Relaxed structures from a DFT study of interstitial C near the interface of SiO2 on the polar faces of 4H-SiC (model 3)

They can include metastable forms and reference structures, such as a clean host or a free molecule. Learned potentials proposed many of the starting structures, and made any amorphous part.

A periodic cell (C183H16O124Si238, charge -1, net moment 1 μB), relaxed in HSE06:
561
Lattice="10.6704 11.089 0 -11.524 11.089 0 -0.2774 0.1456 26.3739" pbc="T T T"
C 4.155 4.463 0.53
C 3.281 7.478 0.553
C 3.684 15.572 0.623
C 2.845 18.56 0.594
C 1.96 2.177 0.745
C -0.969 3.011 0.742
C 1.156 5.208 0.703
C -5.584 9.625 0.69
C 5.505 9.645 0.683
C -3.486 11.861 0.685
C 7.606 11.876 0.676
C -6.483 12.593 0.692
C 4.598 12.608 0.721
C -1.389 14.09 0.743
C -4.372 14.842 0.661
C 6.7 14.846 0.695
C 0.037 0.05 0.753
C -1.814 5.96 0.778
C -4.79 6.698 0.775
C 6.314 6.705 0.759
C 0.336 8.166 0.785
C -2.579 8.97 0.827
C 8.511 8.972 0.824
C -8.684 10.404 0.835
C 2.412 10.406 0.831
C -0.387 11.132 0.763
C 1.527 13.262 0.767
C 0.723 16.302 0.759
C -2.228 17.05 0.803
C -0.096 19.257 0.799
Si 2.895 5.706 1.182
Si -7.796 13.828 1.212
Si 0.732 3.5 1.341
Si -2.252 4.241 1.336
Si -0.11 6.443 1.341
Si -6.089 7.926 1.315
Si 5.005 7.934 1.298
Si -6.905 10.87 1.284
Si 4.18 10.878 1.301
Si -1.747 12.341 1.291
Si 9.344 12.354 1.286
Si -4.78 13.105 1.307
Si 6.306 13.11 1.325
Si 3.281 13.829 1.259
Si -2.669 15.322 1.327
Si -5.667 16.055 1.283
Si 5.413 16.063 1.321
Si 2.433 16.82 1.279
Si -3.071 7.196 1.363
Si 2.038 8.65 1.361
Si -0.859 9.432 1.432
Si -3.916 10.168 1.383
Si 7.172 10.179 1.37
Si 0.3 14.578 1.356
Si -0.534 17.54 1.379
Si -3.497 18.287 1.358
Si 1.6 19.741 1.376
Si -1.297 20.532 1.415
Si -9.895 11.631 1.624
Si 1.199 11.618 1.642
C 2.942 5.682 3.032
C -7.788 13.832 3.142
C 0.754 3.502 3.234
C -2.245 4.237 3.227
C -0.116 6.444 3.209
C -3.085 7.213 3.24
C -6.098 7.932 3.205
C 5.009 7.933 3.198
C 2.056 8.645 3.232
C -3.931 10.152 3.25
C 7.162 10.16 3.242
C -6.926 10.873 3.196
C 4.162 10.879 3.213
C -1.792 12.357 3.211
C 9.302 12.366 3.205
C -4.789 13.099 3.195
C 6.297 13.105 3.211
C 3.29 13.844 3.18
C 0.32 14.585 3.242
C -2.662 15.317 3.218
C -5.647 16.05 3.174
C 5.424 16.063 3.206
C 2.451 16.817 3.188
C -3.51 18.3 3.238
C -0.917 9.416 3.306
C -0.528 17.548 3.259
C 1.607 19.753 3.262
C -1.352 20.516 3.288
C -9.91 11.631 3.414
C 1.183 11.613 3.428
Si 2.483 4.007 3.8
Si -3.525 5.478 3.843
Si 4.581 6.19 3.793
Si 1.624 6.882 3.761
Si 6.713 8.427 3.848
Si -5.222 11.378 3.846
Si -3.081 13.591 3.838
Si 8.01 13.602 3.841
Si -6.081 14.332 3.805
Si 5.004 14.34 3.827
Si 2.028 15.087 3.838
Si -3.943 16.553 3.831
Si 4.15 17.299 3.84
Si 0.314 1.801 3.906
Si -0.521 4.753 3.861
Si -1.356 7.69 3.909
Si -4.382 8.423 3.855
Si 3.723 9.147 3.863
Si -7.361 9.161 3.863
Si -2.216 10.644 3.885
Si 8.873 10.655 3.874
Si 5.865 11.381 3.852
Si -8.173 12.128 3.876
Si 2.905 12.128 3.897
Si -0.112 12.875 3.916
Si -0.958 15.824 3.865
Si 1.178 18.033 3.875
Si -1.804 18.786 3.882
Si 0.336 20.976 3.945
Si 0.774 9.835 3.994
C 1.93 6.441 5.45
C 2.521 3.877 5.716
C -3.543 5.48 5.741
C 4.677 6.174 5.707
C 1.066 7.522 5.707
C -4.445 8.444 5.747
C 6.702 8.43 5.74
C -5.234 11.38 5.74
C 5.862 11.384 5.745
C -3.088 13.608 5.736
C 8.005 13.61 5.738
C -6.064 14.325 5.71
C 5.01 14.346 5.726
C 2.032 15.098 5.74
C -3.914 16.558 5.728
C 4.146 17.302 5.736
C 0.315 1.803 5.784
C -0.527 4.791 5.758
C -1.555 7.755 5.786
C -7.383 9.163 5.758
C 3.69 9.167 5.767
C -2.259 10.673 5.773
C 8.857 10.655 5.764
C -8.187 12.088 5.764
C 2.893 12.151 5.784
C -0.129 12.939 5.793
C -0.95 15.851 5.758
C 1.174 18.046 5.767
C -1.815 18.796 5.771
C 0.319 20.996 5.818
C 0.692 10.074 5.851
Si -4.794 13.102 6.344
Si 6.292 13.113 6.349
Si -5.605 16.047 6.337
Si 0.775 3.542 6.366
Si -2.236 4.26 6.353
Si 3.065 5.53 6.394
Si -0.272 6.573 6.419
Si -3.186 7.22 6.381
Si -6.12 7.935 6.375
Si 4.985 7.92 6.358
Si -0.989 9.446 6.417
Si 7.144 10.149 6.366
Si -3.96 10.152 6.37
Si -6.928 10.87 6.38
Si 4.154 10.892 6.383
Si -9.918 11.648 6.396
Si 1.156 11.736 6.424
Si -1.819 12.389 6.384
Si 9.283 12.383 6.378
Si -7.75 13.792 6.361
Si 3.312 13.871 6.374
Si 0.324 14.636 6.389
Si -2.647 15.334 6.354
Si 5.427 16.07 6.352
Si 2.451 16.815 6.379
Si -0.533 17.569 6.388
Si -3.526 18.292 6.36
Si 1.596 19.764 6.41
Si -1.393 20.514 6.409
Si 1.938 8.86 6.475
C -2.233 4.254 8.238
C 5.003 7.932 8.25
C -4.802 13.104 8.231
C 6.289 13.112 8.232
C -7.781 13.848 8.248
C -2.65 15.339 8.238
C -5.653 16.066 8.23
C 5.426 16.077 8.241
C -3.516 18.295 8.245
C 0.764 3.52 8.261
C 2.898 5.712 8.267
C -0.116 6.484 8.298
C -3.112 7.205 8.267
C -6.104 7.934 8.266
C 2.03 8.713 8.343
C -0.966 9.43 8.312
C -3.95 10.141 8.261
C 7.149 10.143 8.254
C -6.938 10.886 8.265
C 4.156 10.9 8.268
C -9.922 11.647 8.293
C 1.173 11.674 8.321
C -1.811 12.376 8.262
C 9.286 12.375 8.254
C 3.302 13.871 8.257
C 0.331 14.618 8.281
C 2.448 16.82 8.271
C -0.524 17.574 8.28
C 1.598 19.769 8.3
C -1.387 20.516 8.3
Si -3.946 3.757 8.831
Si -4.364 14.838 8.831
Si 2.042 2.288 8.906
Si -0.951 3.012 8.861
Si 4.164 4.476 8.893
Si 1.175 5.247 8.885
Si -1.817 5.984 8.891
Si -4.807 6.714 8.877
Si 6.302 6.711 8.855
Si 3.3 7.446 8.902
Si 0.318 8.208 8.948
Si -2.665 8.917 8.923
Si 8.435 8.919 8.912
Si -5.659 9.655 8.886
Si 5.436 9.659 8.875
Si -8.644 10.406 8.913
Si 2.454 10.43 8.942
Si -0.539 11.156 8.935
Si 10.558 11.154 8.922
Si -3.517 11.87 8.86
Si 7.578 11.875 8.854
Si -6.517 12.617 8.87
Si 4.573 12.632 8.869
Si 1.61 13.391 8.933
Si -1.378 14.097 8.875
Si 3.719 15.584 8.89
Si 0.746 16.339 8.915
Si -2.23 17.073 8.875
Si 2.868 18.533 8.925
Si -0.107 19.293 8.944
C -0.951 2.999 10.743
C -3.941 3.76 10.695
C -3.524 11.859 10.733
C 7.572 11.863 10.726
C -4.362 14.844 10.694
C -5.212 17.806 10.734
C -0.119 0.072 10.834
C 4.146 4.486 10.78
C 1.172 5.25 10.795
C -1.791 5.989 10.772
C -4.792 6.719 10.752
C 3.291 7.437 10.82
C -2.649 8.908 10.838
C -5.66 9.651 10.771
C 5.435 9.654 10.762
C -8.647 10.411 10.809
C 2.45 10.425 10.829
C -0.545 11.162 10.848
C -6.531 12.622 10.754
C 4.562 12.631 10.754
C -9.481 13.384 10.818
C 1.615 13.392 10.838
C -1.378 14.086 10.755
C 3.711 15.586 10.783
C 0.742 16.341 10.815
C -2.21 17.077 10.76
C 2.862 18.528 10.835
C -3.075 19.998 10.826
C 0.328 8.219 10.87
C -0.097 19.307 10.864
Si -2.222 4.251 11.302
Si -5.23 4.989 11.301
Si -4.804 13.111 11.275
Si 6.291 13.116 11.272
Si -2.646 15.34 11.301
Si -5.651 16.077 11.294
Si 0.736 3.526 11.395
Si -3.084 7.163 11.437
Si -6.083 7.922 11.39
Si 5.016 7.922 11.374
Si -3.948 10.141 11.384
Si 7.148 10.143 11.373
Si -6.929 10.894 11.388
Si 4.168 10.9 11.389
Si -9.922 11.656 11.428
Si 1.173 11.662 11.444
Si -1.862 12.387 11.425
Si 9.235 12.39 11.414
Si 0.306 14.615 11.412
Si -3.508 18.252 11.424
Si 2.867 5.707 11.459
Si -0.092 6.485 11.453
Si -9.055 8.704 11.489
Si 2.044 8.705 11.485
Si -0.954 9.444 11.514
Si -7.765 13.868 11.462
Si 3.331 13.877 11.47
Si 2.438 16.798 11.475
Si -0.52 17.576 11.459
Si -1.382 20.535 11.505
C -2.191 4.262 13.124
C -5.245 4.994 13.115
C -4.812 13.093 13.084
C 6.286 13.094 13.081
C -2.619 15.354 13.123
C -5.671 16.086 13.108
C 5.024 7.89 13.249
C 7.136 10.118 13.248
C 0.706 3.531 13.278
C -6.075 7.888 13.263
C -3.961 10.117 13.259
C -6.909 10.891 13.273
C 4.189 10.893 13.272
C -9.922 11.69 13.311
C 1.174 11.693 13.325
C 9.179 12.401 13.341
C 0.276 14.62 13.292
C -3.501 18.204 13.349
C 2.861 5.685 13.422
C -0.065 6.497 13.375
C -3.075 7.113 13.361
C -9.021 8.734 13.426
C 2.079 8.733 13.424
C -1.92 12.401 13.352
C -7.731 13.879 13.442
C 3.367 13.882 13.449
C 2.432 16.775 13.436
C -0.493 17.59 13.38
C -0.946 9.471 13.476
C -1.375 20.561 13.465
Si 0.234 1.809 13.825
Si -2.818 2.664 13.843
Si 4.628 6.148 13.844
Si -4.361 8.358 13.836
Si 6.736 8.36 13.823
Si -5.201 11.431 13.768
Si 5.895 11.431 13.759
Si -0.195 12.897 13.838
Si -3.247 13.755 13.846
Si -0.586 4.772 13.878
Si -3.564 5.271 13.868
Si -8.168 12.122 13.908
Si 2.931 12.124 13.913
Si -5.878 14.4 13.872
Si 5.221 14.398 13.877
Si -1.016 15.863 13.881
Si -3.992 16.364 13.863
Si 4.202 17.234 13.857
Si 2.385 3.924 14.024
Si 1.647 7.006 14.024
Si -1.385 7.692 14.006
Si -7.245 9.17 13.958
Si 3.854 9.17 13.951
Si -2.323 10.669 13.991
Si 8.773 10.673 13.981
Si 1.958 15.012 14.036
Si 1.219 18.098 14.033
Si -1.817 18.785 14.001
Si -10.298 10.006 14.054
Si 0.805 10.005 14.063
C -3.936 3.736 15.089
C -4.366 14.831 15.086
O 0.085 1.883 15.437
O 6.709 8.259 15.448
O -5.067 11.657 15.384
O 6.021 11.651 15.374
O -0.345 12.969 15.45
O -0.885 4.847 15.512
O -6.244 5.938 15.468
O 4.851 5.95 15.456
H -1.401 7.66 15.488
O -4.392 8.256 15.461
O -8.111 11.937 15.531
O 2.993 11.945 15.536
O -1.32 15.934 15.512
H -1.839 18.758 15.483
O -6.868 9.148 15.589
O 4.233 9.145 15.582
O -2.64 10.676 15.626
O 8.456 10.688 15.616
O 2.045 3.645 15.658
O 1.767 7.202 15.663
O -10.099 10.259 15.7
O 1.014 10.257 15.709
O 1.617 14.732 15.668
O 1.341 18.297 15.672
H -3.93 3.728 16.173
H -4.363 14.826 16.171
Si -3.984 11.101 16.444
Si 7.109 11.106 16.433
Si 1.009 2.66 16.5
Si -5.547 8.745 16.48
Si 5.556 8.747 16.471
Si 0.581 13.747 16.511
Si -9.14 11.266 16.579
Si 1.969 11.27 16.586
Si 4.715 6.053 17.05
Si -0.577 4.896 17.096
Si -1.012 15.984 17.095
Si 4.286 17.135 17.062
Si 1.868 6.767 17.216
Si 1.437 17.853 17.224
O -4.799 9.951 17.265
O 6.305 9.951 17.258
O -9.829 12.548 17.319
O 1.271 12.547 17.327
O 7.475 12.292 17.446
O 0.004 3.44 17.498
O 0.6 5.877 17.5
O 3.184 5.89 17.476
O -5.881 7.531 17.492
O 5.225 7.534 17.486
O -3.593 12.272 17.465
O -0.427 14.53 17.503
O 0.164 16.968 17.495
O 2.752 16.971 17.481
O -8.4 10.534 17.799
O 2.726 10.55 17.804
O -6.013 15.95 17.768
O 5.082 15.946 17.789
O -1.757 5.501 18.032
O -2.197 16.596 18.018
O 1.833 7.863 18.404
O 1.402 18.938 18.422
Si 7.183 12.748 18.944
Si -3.906 12.755 18.951
O -4.478 14.264 18.969
O 6.632 14.265 18.999
Si -5.79 15.184 19.169
Si 5.321 15.192 19.195
Si -1.463 6.29 19.446
O -0.571 7.66 19.42
Si -8.522 10.532 19.411
Si 2.606 10.537 19.416
Si -1.891 17.359 19.443
O -1.008 18.736 19.435
O -7.043 14.25 19.584
O 4.068 14.267 19.634
Si 0.928 8.228 19.709
O -4.979 11.776 19.678
O 6.1 11.778 19.671
Si 0.491 19.303 19.724
O -9.937 9.825 19.837
O 1.184 9.836 19.831
O 8.581 12.642 19.753
O -2.521 12.711 19.788
O -7.266 9.626 19.905
O 3.861 9.619 19.897
O -2.916 6.724 19.979
O -8.464 12.03 20.037
O -3.337 17.762 20.015
O 2.666 12.03 20.057
O -5.081 5.228 20.318
O -5.533 16.296 20.308
O -1.096 16.254 20.337
O -0.701 5.206 20.39
O -5.222 7.88 20.49
O 5.896 7.852 20.532
Si -7.676 13.273 20.721
Si -4.312 6.576 20.764
Si 3.441 13.272 20.76
Si -4.741 17.616 20.79
Si -6.32 8.944 21.025
Si 4.797 8.935 21.027
O 1.374 7.632 21.156
O 0.946 18.711 21.172
Si -5.243 11.701 21.286
Si 5.867 11.693 21.283
Si 8.659 12.718 21.359
Si -2.474 12.798 21.396
O -6.505 12.637 21.642
O -5.514 10.17 21.731
O 5.607 10.162 21.726
O 4.618 12.632 21.67
O 2.515 14.141 21.749
O -8.606 14.16 21.688
O -1.58 3.107 21.776
Si -0.729 4.466 21.825
O -2.109 14.297 21.829
Si -1.152 15.592 21.808
O -7.277 8.135 22.031
O 3.819 8.154 22.031
O 9.688 11.653 21.986
O -1.41 11.768 22.023
O -3.93 12.349 21.972
O 7.194 12.328 21.953
O 2.818 5.719 22.065
O 2.379 16.785 22.091
O -3.971 6.411 22.337
Si 2.483 7.29 22.286
Si 2.058 18.362 22.299
O 0.723 4.18 22.438
O 0.283 15.223 22.417
O -4.405 17.394 22.361
Si 2.327 4.27 22.588
Si 1.881 15.34 22.62
O -1.509 5.431 22.83
O -1.838 16.692 22.751
O 8.805 9.554 23.28
O -2.353 9.665 23.285
Si -2.867 6 23.432
Si 9.51 11.003 23.448
Si -3.248 17.031 23.422
Si -1.598 11.086 23.469
O 2.031 7.611 23.84
O 1.618 18.67 23.862
O 2.781 4.169 24.149
O -11.219 11.036 24.121
O -0.129 11.058 24.131
O -2.37 7.29 24.246
O 2.268 15.269 24.204
O -2.937 18.304 24.342
Si -3.008 8.733 24.435
O 8.575 11.845 24.447
O -3.632 15.869 24.449
Si -3.462 19.798 24.443
O -3.461 5.009 24.528
O 6.456 8.678 24.517
O -2.5 11.95 24.481
O -6.158 15.311 24.54
O -4.61 8.572 24.553
O 4.812 15.117 24.648
O 4.084 6.418 24.724
O -7.101 9.063 24.695
O 3.967 9.129 24.675
O -5.103 11.041 24.676
O 5.92 11.157 24.692
O -4.476 13.457 24.683
O 6.82 13.561 24.671
O 3.659 17.45 24.772
Si 3.183 7.742 25.036
Si 3.972 4.828 25.058
Si -7.908 7.696 25.063
Si 3.477 15.871 25.129
Si -5.683 9.626 25.217
Si 5.376 9.708 25.202
Si -3.938 12.053 25.213
Si 7.167 12.092 25.198
Si -4.729 14.944 25.18
Si 6.312 14.965 25.222
Si -10.702 11.484 25.575
Si 0.395 11.493 25.588
O 1.357 1.966 25.719
O 0.929 13.065 25.739
O -2.537 9.407 25.815
O 8.564 9.38 25.813
O -9.351 10.555 25.801
O 1.751 10.575 25.796
H -1.216 3.183 26.019
H 0.788 5.321 25.982
H 6.057 6.864 26.038
H -6.742 12.711 25.969
H 4.322 12.737 25.997
H -1.626 14.257 26.02
H 0.391 16.439 26.036
H -2.092 6.115 26.064
H -5.049 6.839 26.056
H 0.045 8.346 26.063
H -2.474 17.215 26.089
H -0.379 19.413 26.077
